Computed values

According to r2SCAN+rVV10, Sr$_{5}$Au$_{2}$Bi$_{5}$ (space group #12) has a plasma frequency of 2.19 eV, an rms electron group velocity at E$_{F}$ of 4.04 ×10⁵ m/s, a figure of merit ρ$_{0λ}$ of 45.5 ×10⁻¹⁶ Ω m², a lowest Drude plasma frequency of 1.32 eV, a maximum plasma frequency of 3.20 eV and a figure of merit ρλ along the optimal transport axis of 21.5 ×10⁻¹⁶ Ω m².

At the r²SCAN level, PdPtAl$_{2}$ (space group #225) shows a plasma frequency of 8.14 eV, an rms electron group velocity at E$_{F}$ of 11.0 ×10⁵ m/s and a figure of merit ρ$_{0λ}$ of 8.34 ×10⁻¹⁶ Ω m².